Formula & Symmetry & Case & Theory & Remark & Result \\
\hline
MnFeSi2 & P4/mmm & neutral Fe vacancy, 32-atom cell & PBEsol & - & density of electronic states g(E) within roughly 0.4 eV on either side of the Fermi level 0.775 states/eV per atom; spin polarization near E$_F$ -14.56 %; net magnetic moment of the simulation cell (spin only) 3.05 μ_B; largest atomic spin magnetic moment 0.390 μ_B \\
orthorhombic TaRuP & Pnma & ruthenium-site chromium, 1 in 8 & PBEsol & - & ΔE$_{sub}$ 0.5 eV \\
WMo2O6 & P42/mnm & (001) surface, 16.2 Å film & HSE06 & - & E$_{vac}$ − E$_F$ 3.7 eV \\
Y2Fe2CSn2 & C2/m & (010) surface, 8.1 Å film & r2SCAN & - & magnetic moment per atom 0.6 μB per atom \\
MgPd2As & Cmcm & (100) surface, 8.3 Å film & mBEEF & - & density of electronic states g(E) within roughly 0.2 eV on either side of the Fermi level 0.376 states/eV per atom \\
tetragonal SrRhPF & P4/nmm & - & r2SCAN & - & a 4.043 angstrom; c-axis length 8.582 angstrom \\
Ti4Cu2Al3Pt & Amm2 & - & PET-OMat-S (machine-learned potential) & - & K$_0$ 128 GPa \\
Sc3In2Ga2N7 & R3m & Si substituting for N (site 3 of 7), 4.76% Si & MS0 & - & net magnetic moment of the simulation cell (spin only) 0.920 μ_B; largest atomic spin magnetic moment 0.153 μ_B \\
RuPdSb & F-43m & - & MS-B86bl & - & average volume per atom 18 Å³ per atom \\
(110)-oriented tetragonal Nb$_5$WMn$_4$ surface & P4/mmm & 6.5 Å film & r2SCAN+rVV10 & - & computed band gap 0.0 eV \\
(110)-oriented tetragonal Pt$_4$Pd$_4$Zn surface & I4/mmm & 11.6 Å film & r2SCAN & - & E$_{surf}$ 1.8 J/m² \\
CoPt2 & I4/mmm & (100) surface, 4.0 Å film & HISS & doubtful: it includes the strain energy of another functional's geometry & E$_{surf}$ 2.0 J/m² \\